Task: estimate the DFT (r2SCAN) result for the (010) orthorhombic Mg3In2Ga surface (space group Cmmm) (20.4 Å thick).
Answer: average nearest-neighbor distance 3.006 Å, slab thickness between the outermost nuclei 18.28 Å and shortest nearest-neighbor distance 2.937 Å

Q: What does DFT (r2SCAN) give for the (001) orthorhombic Zr6N2O surface (space group Pnnm) (14.6 Å thick)?
A: The average nearest-neighbor distance is 2.218 Å, the slab thickness between the outermost nuclei is 13.07 Å and the shortest nearest-neighbor distance is 2.069 Å.

Q: What does DFT (r2SCAN) give for the (110) cubic RuCuAl2 surface (space group Fm-3m) (4.2 Å thick)?
A: The average nearest-neighbor distance is 2.553 Å, the slab thickness between the outermost nuclei is 2.396 Å and the shortest nearest-neighbor distance is 2.539 Å.

Q: What does DFT (r2SCAN) give for the (100) tetragonal MgLaRhSi2 surface (space group I-4m2) (8.2 Å thick)?
A: The average nearest-neighbor distance is 2.563 Å, the slab thickness between the outermost nuclei is 6.417 Å and the shortest nearest-neighbor distance is 2.379 Å.

Q: What does DFT (r2SCAN) give for the (010) orthorhombic HfTiSi surface (space group Pnma) (3.6 Å thick)?
A: The average nearest-neighbor distance is 2.576 Å, the slab thickness between the outermost nuclei is 2.022 Å and the shortest nearest-neighbor distance is 2.551 Å.

Task: estimate the DFT (PBEsol) result for the (11-20) trigonal ordered In0.5Ga0.5P0.5Sb0.5 surface (space group P3m1) (8.4 Å thick).
Answer: average nearest-neighbor distance 2.488 Å, slab thickness between the outermost nuclei 7.610 Å and shortest nearest-neighbor distance 2.344 Å

Q: What does DFT (r2SCAN) give for the (110) cubic LiZrRhSn surface (space group F-43m) (4.5 Å thick)?
A: The average nearest-neighbor distance is 2.569 Å, the slab thickness between the outermost nuclei is 5.164 Å and the shortest nearest-neighbor distance is 2.413 Å.

Q: What does hybrid DFT (HSE06) give for the (110) double perovskite Ba2CaTeO6 surface (5.9 Å thick)?
A: The average nearest-neighbor distance is 2.089 Å, the slab thickness between the outermost nuclei is 5.025 Å and the shortest nearest-neighbor distance is 1.862 Å.

Q: What does DFT (PBEsol) give for the (100) tetragonal Mn5ZnGa2 surface (space group I4/mmm) (5.6 Å thick) (remark: doubtful)?
A: The average nearest-neighbor distance is 2.489 Å, the slab thickness between the outermost nuclei is 4.195 Å and the shortest nearest-neighbor distance is 2.402 Å.

Task: estimate the DFT (r2SCAN) result for the (110) monoclinic Pt4Ag surface (space group C2/m) (7.8 Å thick).
Answer: average nearest-neighbor distance 2.659 Å, slab thickness between the outermost nuclei 6.752 Å and shortest nearest-neighbor distance 2.562 Å

Q: What does DFT (r2SCAN) give for the (001) orthorhombic YCoAl2 surface (space group Cmcm) (14.0 Å thick)?
A: The average nearest-neighbor distance is 2.492 Å, the slab thickness between the outermost nuclei is 12.89 Å and the shortest nearest-neighbor distance is 2.357 Å.

Q: What does DFT (r2SCAN) give for the (110) surface of Li2NiIn (space group F-43m) (10.8 Å film)?
A: The average nearest-neighbor distance is 2.580 Å, the slab thickness between the outermost nuclei is 9.015 Å and the shortest nearest-neighbor distance is 2.434 Å.

Task: estimate the hybrid DFT (HSE06) result for the (010) orthorhombic HgZn2SSe2 surface (space group Imm2) (4.0 Å thick).
Answer: average nearest-neighbor distance 2.372 Å, slab thickness between the outermost nuclei 3.278 Å and shortest nearest-neighbor distance 2.322 Å

Q: What does DFT (r2SCAN) give for the (100) tetragonal YbNi2P2 surface (space group I4/mmm) (7.7 Å thick)?
A: The average nearest-neighbor distance is 2.329 Å, the slab thickness between the outermost nuclei is 5.932 Å and the shortest nearest-neighbor distance is 2.169 Å.

Q: What does hybrid DFT (HSE06) give for the (100) orthorhombic Sr2CdPAs surface (space group Cmc2_1) (8.7 Å thick)?
A: The average nearest-neighbor distance is 2.755 Å, the slab thickness between the outermost nuclei is 6.786 Å and the shortest nearest-neighbor distance is 2.550 Å.

Q: What does DFT (r2SCAN) give for the (100) orthorhombic TiCu2 surface (space group Cmcm) (11.8 Å thick)?
A: The average nearest-neighbor distance is 2.557 Å, the slab thickness between the outermost nuclei is 10.71 Å and the shortest nearest-neighbor distance is 2.544 Å.

Task: estimate the DFT (r2SCAN) result for the (001) surface of Ag3Te2 (space group P-421m) (5.1 Å film).
Answer: average nearest-neighbor distance 2.730 Å, slab thickness between the outermost nuclei 3.452 Å and shortest nearest-neighbor distance 2.717 Å

Q: What does DFT (r2SCAN) give for the (100) orthorhombic YGa4 surface (space group Imma) (6.6 Å thick)?
A: The average nearest-neighbor distance is 2.706 Å, the slab thickness between the outermost nuclei is 4.542 Å and the shortest nearest-neighbor distance is 2.506 Å.

Q: What does hybrid DFT (HSE06) give for the (100) tetragonal KLiCrO4 surface (space group I-4) (11.0 Å thick)?
A: The average nearest-neighbor distance is 1.815 Å, the slab thickness between the outermost nuclei is 9.177 Å and the shortest nearest-neighbor distance is 1.613 Å.

Task: estimate the DFT (r2SCAN) result for the (10-11) rhombohedral CoNi2Al2 surface (space group R-3m) (9.1 Å thick).
Answer: average nearest-neighbor distance 2.346 Å, slab thickness between the outermost nuclei 7.426 Å and shortest nearest-neighbor distance 2.298 Å

Q: What does DFT (r2SCAN) give for the (10-10) trigonal PdNiIn3 surface (space group P-3m1) (15.4 Å thick)?
A: The average nearest-neighbor distance is 2.631 Å, the slab thickness between the outermost nuclei is 14.31 Å and the shortest nearest-neighbor distance is 2.499 Å.

Q: What does hybrid DFT (HSE06) give for the (001) monoclinic BaMoO4 surface (space group P2_1/m) (14.9 Å thick)?
A: The average nearest-neighbor distance is 1.887 Å, the slab thickness between the outermost nuclei is 12.74 Å and the shortest nearest-neighbor distance is 1.737 Å.

Task: estimate the DFT (PBEsol) result for the (100) orthorhombic Ca3Ag2Zn surface (space group Cmmm) (10.2 Å thick).
Answer: average nearest-neighbor distance 3.016 Å, slab thickness between the outermost nuclei 7.956 Å and shortest nearest-neighbor distance 2.982 Å

Q: What does DFT (r2SCAN) give for the (100) tetragonal Sc2ZrIn surface (space group I4/mmm) (13.1 Å thick)?
A: The average nearest-neighbor distance is 3.076 Å, the slab thickness between the outermost nuclei is 10.99 Å and the shortest nearest-neighbor distance is 3.015 Å.